DFT results

Calculations on NiRhCoAl (Pmmm, orthorhombic) with optB88-vdW (remark: doubtful: it includes the strain energy of another functional's geometry) yield a mixing energy relative to AlCo$_{2}$Ni and AlRh$_{2}$Ni in the P4/mmm structure of 39.66 meV atom⁻¹.
With PET-OMAD-S (machine-learned potential), we obtain for CdPb$_{3}$Te$_{4}$ (C2/m, monoclinic) a lowest optical-branch frequency at the BZ center (negative for an imaginary mode) of 41.62 cm⁻¹.
Calculations on Al$_{2}$Te$_{5}$ (Cmc2$_{1}$, orthorhombic) with PET-OMat-S+D3(BJ) (machine-learned potential) yield an average volume per atom of 31 Å3/atom.
Calculations on Ni2AuSn (Fm-3m) with DFT (r2SCAN) yield an enthalpy of formation of -0.1 eV/atom.
With hybrid DFT (HSE06), we obtain for Au$_{3}$Ni (P4/mmm, tetragonal) a DOS within ~0.2 eV of E$_{F}$ of 0.313 states/eV per atom and an average v$_{F}$ of 8.337 10⁵ m/s.
Calculations on AcLaLi$_{4}$K$_{2}$As$_{4}$ (C2/m, monoclinic) with PET-MAD-S 1.6 (machine-learned potential) yield an enthalpy of formation of -1.1 eV/atom.
Calculations on Al$_{3}$GaIn$_{2}$P$_{6}$ (C222, orthorhombic) with GW (G0W0@r²SCAN) yield a calculated E$_{g}$ of 2.2 eV.
Calculations on Zn$_{2}$IrSr (R3m, rhombohedral) with DFT (r2SCAN) yield a lattice parameter a of 4.356 Å, a lattice constant c of 16.15 Å, a mass density of 7.705 g/cm^3, a ⟨d$_{NN}$⟩ of 2.666 Å, a shortest center-to-vertex distance in the Sr coordination polyhedron of 3.026 Å and a maximum first-shell bond length around strontium of 3.448 Å.